According to r²SCAN, NaPF6 (R-3m) has a formation energy from the elements of -2.93 eV/atom. At the r²SCAN level, orthorhombic GaNaS2 (Pna21, #33) (remark: without LO-TO splitting) shows a highest optical phonon frequency at Γ of 394 cm-1. According to PBE, orthorhombic Lu2BN (Cmcm, #63) has a volume of 14.4 Å³ per atom. According to scattering in proportion to the density of states in r²SCAN, ZnGaBS4 (I-4) (temperature: 300, doping: 19) has a thermopower at n = 10¹⁹ cm⁻³ and T = 300 K with a scattering rate proportional to the density of states of -168 μV/K and a p-type Seebeck coefficient S (10¹⁹ cm⁻³, 300 K, DOS-proportional scattering) of 319 μV/K. According to r²SCAN, rhombohedral MnCa4O6 (R-3c, #167) has a volume of 12.2 Å³ per atom. At the linear response in PBEsol level, tetragonal Ca2Na (I4/mmm, #139) shows a dimensionless e-ph coupling constant of 0.10. According to HSE06, rhombohedral Ca3N2 (R-3c, #167) has a calculated minimum direct energy gap of 1.82 eV. Measurements on Ca3N2 (α, anti-bixbyite, Ia-3) find a band gap of 1.55 eV. According to r²SCAN+rVV10, trigonal HgCs2S (P3m1, #156) has a volume of 47.5 Å³ per atom.